First-principles data

DFT-r2SCAN gives a Ga atom (bonded to 5 O; 3.21 Å from the defect) at an O vacancy (charge 0; the missing O was bonded to 2 Ga and 1 Zn; nearest metals Zn at 1.6 Å, Ga at 1.7 Å, Ga at 1.7 Å, Ga at 3.2 Å and Ga at 3.7 Å) in amorphous Ga-Zn-O with Ga:Zn = 5:1 (remark: not checked against measurements; a learned potential made the glass; with the core hole its sign may differ) an initial-state Ga 1s binding-energy shift (relative to its element's mean in the defect-free film) of 0.26 eV and an initial-state Ga 1s binding-energy shift (relative to the same atom without the defect) of -0.03 eV.